Computed values

- triclinic Mo₃S₄ (space group P1̄, No. 2): r2SCAN meta-GGA shear modulus 83.4 GPa, E-modulus 205 GPa, ν 0.23, ρ_calc 6.07 g cm⁻³, K 125 GPa, A^U 0.33 [measured: Mo3S4 (R-3): density 5.2 g/cm³ (X-ray density from lattice parameters)]
- rocksalt LuTe: r2SCAN+rVV10 shear modulus 24.3 GPa, E-modulus 65.9 GPa, ν 0.35, ρ_calc 9.35 g cm⁻³, K 75.2 GPa, A^U 15
- GeSi2As4 (space group I-42m): r2SCAN meta-GGA shear modulus 39.1 GPa, E-modulus 95.8 GPa, ν 0.22, ρ_calc 4.55 g cm⁻³, K 57.8 GPa, A^U 0.41
- orthorhombic Ba₂MgAgZn₂ (space group Ibam, No. 72): r2SCAN meta-GGA shear modulus 9.2 GPa, E-modulus 24.4 GPa, ν 0.33, ρ_calc 4.96 g cm⁻³, K 23.9 GPa, A^U 2.0
- monoclinic BaVAs₂O₈ (space group P2₁/c, No. 14): r2SCAN+U shear modulus 24.7 GPa, E-modulus 63.4 GPa, ν 0.28, ρ_calc 4.54 g cm⁻³, K 45.9 GPa, A^U 1.1
- Sc3S4 (space group C2/m): r2SCAN meta-GGA shear modulus 42.1 GPa, E-modulus 107 GPa, ν 0.27, ρ_calc 3.04 g cm⁻³, K 76.4 GPa, A^U 0.23
- tetragonal NbV₂Ru₃ (space group P4/mmm, No. 123): r2SCAN meta-GGA shear modulus 96.7 GPa, E-modulus 257 GPa, ν 0.33, ρ_calc 9.69 g cm⁻³, K 252 GPa, A^U 0.15
- hexagonal Yb₂Ni₁₂P₇ (space group P6̄, No. 174): r2SCAN meta-GGA shear modulus 69.1 GPa, E-modulus 184 GPa, ν 0.33, ρ_calc 8.29 g cm⁻³, K 178 GPa, A^U 0.08
- trigonal NaCaLaF₆ (space group P3, No. 143): r2SCAN meta-GGA shear modulus 39.8 GPa, E-modulus 102 GPa, ν 0.28, ρ_calc 4.40 g cm⁻³, K 78.3 GPa, A^U 0.06
- orthorhombic SrB₂Se₆ (space group Cmc2₁, No. 36): r2SCAN+rVV10 shear modulus 10.5 GPa, E-modulus 27.9 GPa, ν 0.33, ρ_calc 4.39 g cm⁻³, K 26.1 GPa, A^U 2.8
- Ba4Bi3NiO12 (space group Im-3m): r2SCAN+U shear modulus 73.8 GPa, E-modulus 184 GPa, ν 0.25, ρ_calc 7.76 g cm⁻³, K 122 GPa, A^U 0.02
- Ir3InAl2 (space group P4/mmm): r2SCAN meta-GGA shear modulus 104 GPa, E-modulus 270 GPa, ν 0.30, ρ_calc 14.2 g cm⁻³, K 226 GPa, A^U 0.18
- Zr3P2 (space group Pnma): r2SCAN meta-GGA shear modulus 78.1 GPa, E-modulus 199 GPa, ν 0.27, ρ_calc 5.94 g cm⁻³, K 146 GPa, A^U 0.30
- orthorhombic Hf₂NbGe₆ (space group C222, No. 21): r2SCAN meta-GGA shear modulus 104 GPa, E-modulus 249 GPa, ν 0.19, ρ_calc 9.58 g cm⁻³, K 135 GPa, A^U 0.15
- tetragonal SrAgZnGa₂ (space group I4̄m2, No. 119): r2SCAN meta-GGA shear modulus 27.6 GPa, E-modulus 72.0 GPa, ν 0.30, ρ_calc 6.32 g cm⁻³, K 60.8 GPa, A^U 0.46
- orthorhombic Cd₂SiAs₄ (space group Pnma, No. 62): r2SCAN meta-GGA shear modulus 22.9 GPa, E-modulus 59.8 GPa, ν 0.31, ρ_calc 5.41 g cm⁻³, K 51.2 GPa, A^U 0.33